Computed values

r²SCAN predicts that MgLi2SnSSe3 (Cm) has a ΔE_f of -1.13 eV per atom.

r²SCAN predicts that Co₃Ni₂Cu (P4/mmm) has a magnetic moment per atom of 1.16 Bohr magnetons per atom.

LDA predicts that ordered In₂Si₀.₅Ge₀.₅STe₂ (Amm2) has a DOS within ~0.4 eV of E_F of 0.397 states/eV per atom.

HISS+SOC gives K2GaYO4 (P2/m) (on the lattice of K2GaInO4) (remark: without LO-TO splitting) a highest optical phonon frequency at Γ of 619 cm⁻¹.